Simulation summary

Calculations on a complex of a native C interstitial and interstitial O in 4H-SiC (4H polytype, charge -2, C1 symmetry, local vibrational mode: the highest of 4 found about its light atoms) with r²SCAN yield a ¹²C→¹³C isotope shift of the harmonic frequency for the defect's C atom of -25.8 cm⁻¹ and a harmonic frequency shift on substituting ¹³C for ¹²C at a neighbouring site 1.47 Å from the defect C atom of -20.8 cm⁻¹.